compound  case  theory  remark  result
amorphous In-Zn oxide (In:Zn = 1:2)  In atom (bonded to 6 O; 2.87 Å from the defect) at interstitial H (charge +1; as a hydroxyl; nearest metals Zn at 2.3 Å, In at 2.7 Å, Zn at 2.8 Å, In at 2.9 Å and Zn at 3.0 Å)  LAK on r²SCAN geometries  such values missed their lab check, which had only other elements; a learned potential made the glass; includes a lasting rearrangement of the glass  indium-115 quadrupolar coupling C_Q 163 MHz
amorphous In2O3  In atom (bonded to 6 O at 2.10 to 2.37 Å), defect-free, quenched sample 5  r2SCAN  such values missed their lab check, which had only other elements; a learned potential made the glass; the sign means little, as η is near 1  indium-115 quadrupolar coupling C_Q 190 MHz; asymmetry parameter η of the electric field gradient tensor 0.97
amorphous In-Zn-O with In:Zn = 5:1  In atom (bonded to 6 O; 3.84 Å from the defect) at an O vacancy holding one H (charge -1; as H on metal; the missing O was bonded to 3 In; nearest metals In at 1.7 Å, In at 1.9 Å, In at 2.3 Å, Zn at 3.0 Å and In at 3.8 Å)  LAK on r²SCAN geometries  such values missed their lab check, which had only other elements; a learned potential made the glass; it may ionize in a larger cell; metals trap two of the electrons, and in HSE06 such forms are almost never as stable as charge +1  indium-115 quadrupolar coupling C_Q -160 MHz
amorphous InGaZnO_x (In/Ga/Zn molar ratio 2/1/2)  In atom (bonded to 6 O; 2.63 Å from the defect) at interstitial H (charge -1; as a hydroxyl; nearest metals Ga at 2.3 Å, Ga at 2.5 Å, Ga at 2.6 Å, Zn at 2.6 Å and In at 2.6 Å)  HSE06 on r²SCAN geometries  such values missed their lab check, which had only other elements; a learned potential made the glass; metals trap two of the electrons, and in HSE06 such forms are almost never as stable as charge +1; includes a lasting rearrangement of the glass  indium-115 quadrupolar coupling C_Q 217 MHz
amorphous InGaZnO_x (In/Ga/Zn molar ratio 3/2/1)  In atom (bonded to 6 O; 3.78 Å from the defect) at an O vacancy holding one H (charge -1; as H on metal; the missing O was bonded to 2 In, 1 Ga and 1 Zn; nearest metals Ga at 1.6 Å, In at 2.1 Å, In at 2.2 Å, Zn at 2.9 Å and Zn at 3.0 Å)  r2SCAN  such values missed their lab check, which had only other elements; a learned potential made the glass; it may ionize in a larger cell; metals trap two of the electrons, and in HSE06 such forms are almost never as stable as charge +1; the sign means little, as η is near 1  indium-115 quadrupolar coupling C_Q 199 MHz; asymmetry parameter η of the electric field gradient tensor 0.95
amorphous In-Ga-O with In:Ga = 2:1  In atom (bonded to 7 O; to 6 O without the defect; 2.86 Å from the defect) at interstitial H (charge -1; as a hydroxyl; nearest metals Ga at 2.4 Å, In at 2.5 Å, In at 2.7 Å, In at 2.7 Å and In at 2.8 Å)  HSE06 on r²SCAN geometries  such values missed their lab check, which had only other elements; a learned potential made the glass; metals trap two of the electrons, and in HSE06 such forms are almost never as stable as charge +1  indium-115 quadrupolar coupling C_Q 272 MHz
amorphous In-Ga oxide (In:Ga = 1:2)  In atom (bonded to 5 O; to 6 O without the defect; 3.95 Å from the defect) at interstitial H (charge +1; as a hydroxyl; nearest metals Ga at 2.2 Å, Ga at 2.4 Å, Ga at 2.7 Å, Ga at 2.7 Å and Ga at 2.8 Å)  r2SCAN  such values missed their lab check, which had only other elements; a learned potential made the glass; includes a lasting rearrangement of the glass  indium-115 quadrupolar coupling C_Q 282 MHz; asymmetry parameter η of the electric field gradient tensor 0.29
amorphous In-Ga-Zn oxide (In:Ga:Zn = 10:1:1)  In atom (bonded to 5 O; to 6 O without the defect; 2.90 Å from the defect) at an O vacancy holding one H (charge +1; as H on metal; the missing O was bonded to 4 In; nearest metals In at 2.1 Å, In at 2.1 Å, In at 2.5 Å, In at 2.9 Å and Zn at 3.7 Å)  LAK on r²SCAN geometries  such values missed their lab check, which had only other elements; a learned potential made the glass; the sign means little, as η is near 1  indium-115 quadrupolar coupling C_Q -146 MHz
amorphous In-Zn oxide (In:Zn = 2:1)  In atom (with a share of the trapped electrons; neighbours O at 2.13, 2.15, 2.25 and 2.25 Å; nearest metal In at 2.81 Å; 1.94 Å from the defect) at an O vacancy holding one H (charge -1; as H on metal; the missing O was bonded to 3 In and 1 Zn; nearest metals In at 1.9 Å, In at 2.1 Å, In at 2.6 Å, Zn at 2.7 Å and In at 2.9 Å)  r2SCAN  such values missed their lab check, which had only other elements; a learned potential made the glass; it may ionize in a larger cell; metals trap two of the electrons, and in HSE06 such forms are almost never as stable as charge +1  indium-115 quadrupolar coupling C_Q -194 MHz; asymmetry parameter η of the electric field gradient tensor 0.79
amorphous In-Ga-O with In:Ga = 1:5  In atom (bonded to 6 O; 2.93 Å from the defect) at interstitial H (charge +1; as a hydroxyl; nearest metals Ga at 2.3 Å, In at 2.6 Å, Ga at 2.7 Å, In at 2.9 Å and In at 2.9 Å)  r2SCAN  such values missed their lab check, which had only other elements; a learned potential made the glass  indium-115 quadrupolar coupling C_Q 104 MHz; asymmetry parameter η of the electric field gradient tensor 0.52
amorphous InGaZnO_x (In/Ga/Zn molar ratio 3/1/1)  In atom (bonded to 6 O; 3.18 Å from the defect) at interstitial H (charge -1; as H on metal; nearest metals Zn at 1.9 Å, In at 1.9 Å, In at 2.1 Å, In at 3.1 Å and In at 3.2 Å)  r2SCAN  such values missed their lab check, which had only other elements; a learned potential made the glass; usually not the lowest form at this charge; includes a lasting rearrangement of the glass  indium-115 quadrupolar coupling C_Q -249 MHz; asymmetry parameter η of the electric field gradient tensor 0.62
amorphous InGaZnO_x (In/Ga/Zn molar ratio 5/1/3)  In atom (bonded to 5 O at 2.04 to 2.26 Å), defect-free, quenched sample 5  HSE06 on r²SCAN geometries  such values missed their lab check, which had only other elements; a learned potential made the glass  indium-115 quadrupolar coupling C_Q 357 MHz
amorphous InGaZnO_x (In/Ga/Zn molar ratio 2/3/1)  In atom (bonded to 5 O; 3.38 Å from the defect) at an O vacancy (charge +2; the missing O was bonded to 1 In and 2 Ga; nearest metals Ga at 2.4 Å, In at 2.5 Å, Ga at 3.4 Å, In at 3.4 Å and Ga at 3.4 Å)  r2SCAN  such values missed their lab check, which had only other elements; a learned potential made the glass; includes a lasting rearrangement of the glass; the sign means little, as η is near 1  indium-115 quadrupolar coupling C_Q -220 MHz; asymmetry parameter η of the electric field gradient tensor 0.92
amorphous InGaZnO_x (In/Ga/Zn molar ratio 2/1/3)  In atom (with a share of the trapped electrons; neighbours O at 2.09, 2.22, 2.26, 2.45 and 2.47 Å; nearest metal Zn at 2.65 Å; 5.4 Å from the defect) at an O vacancy holding one H (charge -1; as H on metal; the missing O was bonded to 1 Ga and 3 Zn; nearest metals Ga at 1.8 Å, Zn at 1.9 Å, Zn at 2.5 Å, Zn at 2.9 Å and Zn at 3.3 Å)  HSE06 on r²SCAN geometries  such values missed their lab check, which had only other elements; a learned potential made the glass; it may ionize in a larger cell; metals trap two of the electrons, and in HSE06 such forms are almost never as stable as charge +1  indium-115 quadrupolar coupling C_Q -410 MHz; asymmetry parameter η of the electric field gradient tensor 0.85
amorphous In-Zn-O with In:Zn = 1:1  In atom (bonded to 5 O at 2.06 to 2.26 Å), defect-free, quenched sample 6  r2SCAN  such values missed their lab check, which had only other elements; a learned potential made the glass  indium-115 quadrupolar coupling C_Q 333 MHz; asymmetry parameter η of the electric field gradient tensor 0.58
amorphous InGaZnO_x (In/Ga/Zn molar ratio 5/1/6)  In atom (bonded to 7 O; 3.86 Å from the defect) at interstitial H (charge +1; as a hydroxyl; nearest metals Zn at 2.2 Å, In at 2.5 Å, Zn at 2.5 Å, In at 2.5 Å and In at 2.6 Å)  HSE06 on r²SCAN geometries  such values missed their lab check, which had only other elements; a learned potential made the glass  indium-115 quadrupolar coupling C_Q 140 MHz
amorphous In-Ga-O with In:Ga = 1:1  In atom (bonded to 6 O at 2.17 to 2.30 Å), defect-free, quenched sample 8  HSE06 on r²SCAN geometries  such values missed their lab check, which had only other elements; a learned potential made the glass  indium-115 quadrupolar coupling C_Q -204 MHz
amorphous In-Ga-O with In:Ga = 3:1  In atom (bonded to 5 O; to 6 O without the defect; 2.66 Å from the defect) at an O vacancy (charge 0; the missing O was bonded to 3 In and 1 Ga; nearest metals In at 1.7 Å, In at 2.0 Å, Ga at 2.4 Å, In at 2.7 Å and In at 3.6 Å)  LAK on r²SCAN geometries  such values missed their lab check, which had only other elements; a learned potential made the glass  indium-115 quadrupolar coupling C_Q 215 MHz
amorphous InGaZnO_x (In/Ga/Zn molar ratio 3/1/2)  In atom (bonded to 6 O; 3.88 Å from the defect) at an O vacancy holding two H (charge +2; as one H on metal and a hydroxyl; the missing O was bonded to 1 In and 2 Zn; nearest metals Zn at 1.9 Å, Zn at 2.0 Å, In at 2.1 Å, In at 3.3 Å and Ga at 3.4 Å)  LAK on r²SCAN geometries  such values missed their lab check, which had only other elements; a learned potential made the glass  indium-115 quadrupolar coupling C_Q -111 MHz
amorphous In-Zn-O with In:Zn = 1:3  In atom (bonded to 4 O; 2.81 Å from the defect) at interstitial H (charge +1; as a hydroxyl; nearest metals Zn at 2.3 Å, Zn at 2.4 Å, In at 2.6 Å, In at 2.8 Å and In at 2.9 Å)  LAK on r²SCAN geometries  such values missed their lab check, which had only other elements; a learned potential made the glass  indium-115 quadrupolar coupling C_Q 279 MHz
amorphous InGaZnO_x (In/Ga/Zn molar ratio 2/1/1)  In atom (with a share of the trapped electrons; neighbours O at 2.12, 2.15, 2.18 and 2.29 Å; nearest metal Ga at 2.66 Å; 1.68 Å from the defect) at an O vacancy with one H 3.4 Å away (charge -1; as H on metal; the missing O was bonded to 3 In and 1 Zn; the metals nearest to the vacant site are Ga at 1.6 Å, In at 1.7 Å, In at 2.4 Å, Zn at 3.0 Å and In at 3.6 Å)  LAK on r²SCAN geometries  such values missed their lab check, which had only other elements; a learned potential made the glass; metals trap two of the electrons, and in HSE06 such forms are almost never as stable as charge +1  indium-115 quadrupolar coupling C_Q -220 MHz; asymmetry parameter η of the electric field gradient tensor 0.47